DFT results

| crystal | symmetry | case | functional | remark | result |
|---|---|---|---|---|---|
| underdense amorphous InGaZnO4 of density 4.75 g/cm³ | - | In atom (bonded to 5 O; 3.87 Å from the defect) at an O vacancy holding one H (charge -1; as H on metal; the missing O was bonded to 1 In, 1 Ga and 1 Zn; nearest metals Zn at 1.6 Å, Ga at 2.0 Å, In at 2.5 Å, Ga at 3.2 Å and Zn at 3.7 Å) | r2SCAN | not checked against measurements; a learned potential made the glass; metals trap two of the electrons, and in HSE06 such forms are almost never as stable as charge +1; without the cell's charged background, about 0.2 eV higher per unit of positive charge; with the core hole its sign may differ | initial-state In 1s binding-energy shift (relative to its element's mean in the defect-free film) -0.46 eV; initial-state In 1s binding-energy shift (relative to the same atom without the defect) -0.53 eV |
| bare Cu(111) slab | - | RuO4 adsorbed on a full inhibitor layer of aniline (bound by aniline → C6H6N* + ½ H2; 5.4 per nm²), in-plane cell area 1.48 nm² | transition-state theory on optB88-vdW//r2SCAN+rVV10 | not checked against measurements; with estimated vibrations | Arrhenius activation energy of molecular desorption (250 °C) 0.54 eV; log10 of the rate constant of molecular desorption in s⁻¹ (150 °C) 8.9; log10 of the rate constant of molecular desorption in s⁻¹ (250 °C) 10.2; log10 of the rate constant of molecular desorption in s⁻¹ (350 °C) 11.0 |
| (2×2)-O_fcc/Ir(111) at θ_O = 0.25 | - | Ga atom (in CH3Ga; bonded to C, and to 3 Ir of the surface) of reacted GaMe3 (split into CH3Ga (on Ir) and 2 × CH3 (on Ir)), surface coverage 0.98 nm⁻² | PBEsol ΔSCF on r2SCAN+rVV10 geometries | its lab check passed, but had no case like this; its calibration, in a metal, may not carry over; other products may be lower | core-level Ga 2p3/2 binding energy (from the Fermi level, calibrated to one measured line) 1116.40 eV |
| clean (0001) face of Al2O3 in the alpha phase | - | surface O atom (bonded to 2 Al, and to Si of the adsorbate; 0.4 Å above the adsorbate-free surface's top heavy atom) beside intact adsorbed SiHCl3, surface coverage 0.73 nm⁻² | HSE06 ΔSCF on r2SCAN+rVV10 geometries | its lab check passed, but had no case like this; at best metastable, as a reacted form is lower; a bond of the surface opens | core-level O 1s binding energy (from the vacuum level of the adsorbate-free surface, calibrated to one measured line) 537.17 eV; core-level O 1s binding-energy shift (relative to the substrate's own line) 1.93 eV |
| gas-phase reaction Pd(acnac)2 → Pd(acnac) + acnac | - | acnac: 4-methylamino-3-penten-2-onato | PBE0-D3(BJ) | not checked against measurements | bond dissociation enthalpy at 298 K 350.9 kJ/mol; reaction entropy at 298 K and 1 bar 241 J/(mol K) |
| bare anatase TiO2(101) | - | ordered monolayer of the thiol C12H10S (R-SH → RS* + H*, R = biphenyl-4-yl, H* on a surface anion), 3.45 molecules per nm², 2 per cell | rev-vdW-DF2 | protons moved, so the layer isn't quite the equation's product | mean number of bonds to the surface 1 per molecule; mean bond length from the molecule's S to the surface's Ti 2.59 Å |
| formation of the CO⁺/MnCl(CO)2⁻ ion pair in electron collisions with free MnCl(CO)3 molecules | - | - | PBE0-D3(BJ)//ωB97X-D3(BJ) | not checked against measurements; the double hybrid and the other functionals disagree; a ground state's spin is unsure | thermochemical threshold energy at 0 K 12.98 eV |
| Si(111), with one F on each top Si atom | - | etch step (*Si)3SiF + CF2(g) → (*Si)2SiF-CF2-*Si (CF2 inserting into the Si-Si back bond), 1.15 nm² cell | rev-vdW-DF2//r2SCAN+rVV10 | not checked against measurements | adsorption energy before reaction (negative if bound) -0.13 eV; reaction energy (from the separated reactants to the product) -0.99 eV |
| baddeleyite (ZrO2) | - | As on the Zr site, charge -2, spin 1/2, about C1 symmetry, nucleus: O with 1 As at 1.85 Å and 2 Zr at 2.04 to 2.19 Å, 1.85 Å from the atom with the most spin | PBEsol on HSE06 geometries | this charge is never the stable one | isotropic ¹⁷O hyperfine coupling a -3.55 MHz; axial ¹⁷O hyperfine coupling b (A∥ = a + 2b) -7.22 MHz; quadrupole coupling eQVzz/h of ¹⁷O -3.72 MHz; net spin on the atom (in its Voronoi cell) 0.059 electrons |
| cleavage of the Si–Si bond in the Si cluster model SiH2(OH)-SiH2SiH3 by aqueous OH⁻ | - | 1 M etchant, 3 more waters treated explicitly, associative channel | r2SCAN-D4/SMD//B3LYP-D4 | this method missed its lab check; the change with temperature is unreliable | log10 of the Eyring rate per bond in s⁻¹ (80 °C, 1 mol/L of etchant) 5.4 |
| zinc-blende InP | F-43m | Sn on P's site, charge -1, no free-carrier scattering | PBEsol (partly with r2SCAN force constants) + T-matrix and Boltzmann transport | the same calculation in r2SCAN missed its lab check on dopants that give free carriers; the defect's scattering is probably a little low | lattice thermal conductivity at 300 K (1e17 defects/cm³) 50.7 W/(m K); lattice thermal conductivity at 300 K (1e18 defects/cm³) 47.7 W/(m K); lattice thermal conductivity at 300 K (1e19 defects/cm³) 36.3 W/(m K); lattice thermal conductivity at 300 K (1e20 defects/cm³) 20.9 W/(m K); lattice thermal conductivity at 300 K (1e21 defects/cm³) 10.4 W/(m K) |
| RuAl(001)/BaTiO3(001)/RuAl(001) capacitor (P4mm film, Ru-terminated electrodes) under short-circuit boundary conditions | - | 16 cation planes thick, ending in TiO2 below and BaO above, CsCl-type RuAl strained to fit the film, abrupt single-domain model, polarized away from the top interface | PBEsol on r2SCAN+rVV10 geometries | not checked against measurements; the electrode is strained by up to 5.9%; carriers spilled into the film in r2SCAN+rVV10, so barriers and fields reflect a pinned band edge, not the interface | out-of-plane electric field in the film (negative if it opposes the polarization) 0.1 MV/cm |
| PtSi | Pnma | free-standing 0.18 nm thick (010) film, 1 atomic layer, 300 K, current along [100] | RPBE on rescaled r2SCAN geometries | not checked against measurements; as cut, the layer is separate chains rather than a bonded sheet; partly reconstructed from the ideal cut | ballistic conductance per width (Fermi level shifted by -0.2 eV) 1.42 G₀/nm; ballistic conductance per width (Fermi level shifted by -0.1 eV) 0.916 G₀/nm; ballistic conductance per width (Fermi level shifted by +0.1 eV) 0.457 G₀/nm; ballistic conductance per width (Fermi level shifted by +0.2 eV) 0.736 G₀/nm |
| Ta | No. 229 | Fe solute–vacancy exchange jump into a neighboring Ta site, 2.86 Å hop along (0.5, 0.5, 0.5) in fractional coordinates | r2SCAN + a wind-force scattering model | this method missed its lab check; its sign is often wrong in transition metals | electron-wind coefficient K, the wind's effective charge times the resistivity (negative if pushed along the electron flow) (current along the jump) 88 μΩ cm |
| a Si dangling bond (backed by three N) with added H near the interface of SiO2 on Si3N4 | - | 6.8 Å into the amorphous Si3N4 from interface 1 | HSE06 | one site in one model; a lower structure may be missing; not checked against measurements | binding energy (positive if bound) relative to a free H atom (Fermi level at the VBM of amorphous Si3N4) 0.12 eV; binding energy (positive if bound) relative to a free H atom (Fermi level at mid-gap of amorphous Si3N4) 2.34 eV; binding energy (positive if bound) relative to a free H atom (Fermi level at the CBM of amorphous Si3N4) 2.60 eV |
| wurtzite GaN | No. 186 | Mo on the Ga site | r2SCAN with HSE06 band edges | such peaks were too low in GaN | emission peak if radiative (electron capture at charge +2) 1.30 eV |